[r²SCAN+SOC] A15 Mo3Ge (Pm-3n), Nb substituting for Ge, 1 in 8: DOS near EF (about ±0.4 eV) = 0.533 states/eV per atom
[r2SCAN] monoclinic LaAsP(001) surface (P2₁/c), film 10.1 angstroms in thickness: E_vac − E_VBM = 3.41 eV
[rVV10] trigonal AlAsSiS (P3m1), 2D sheet, 1-layer slab: directionally averaged hole effective mass (harmonic mean) = 0.173 m₀
[r²SCAN0] orthorhombic ordered Ba₀.₂₅Ca₀.₇₅Se (Imma): calculated band-gap energy = 3.89 eV
[LDA+U] α-PbBiVO₅, neutral vacancy on the vanadium sublattice (v_V), 32-atom host supercell: total spin moment per cell = 1 Bohr magnetons, largest atomic spin magnetic moment = 0.361 Bohr magnetons
[LDA] trigonal SrLaCu₂Sb₂(112̄0) surface (P3̄m1), film 4.4 angstroms in thickness: work function Φ = 3.47 eV
[LDA] hexagonal Cu₃Ge (P6₃/mmc), substitutional lithium on the copper site (LiCu), substitution level 1/18: DOS near EF (about ±0.4 eV) = 0.268 states/eV per atom
[r2SCAN] La4Co2ZnCd2 (Pm): atomic volume = 24.9 A^3/atom
[r2SCAN] hexagonal LuCuSi (P6₃/mmc), substitutional lanthanum on the lutetium site (LaLu), substitution level 1/8: DOS near EF (about ±0.4 eV) = 0.346 states/eV per atom
[PBEsol] TaNb3Co8 (P3m1), neutral Co vacancy (site 1 of 4), 36-atom cell: DOS near EF (about ±0.4 eV) = 1.457 states/eV per atom, spin polarization near the Fermi level = -8.40 %, total spin moment per cell = 7.738 Bohr magnetons, largest atomic spin magnetic moment = 0.808 Bohr magnetons
[PBEsol] tetragonal AlIn₂GaAs₄ (P4̄2m): atomic volume = 25.4 A^3/atom
[PBEsol] trigonal Ta₂Mo₃CrC₆ (P3m1), neutral vacancy on the tantalum sublattice (VTa) (site 1 of 2), 48-atom supercell, referenced to the pure elements: E_f = 4.75 eV